| Formula | Space group | System | Functional | Surface energy [J/m2] |
|---|---|---|---|---|
| SrIr4B4 | P42/n | (110) surface | GGA-PBEsol | 1.71 |
| Ti3NbAl2 | P-3m1 | (11-20) surface | r²SCAN | 2.07 |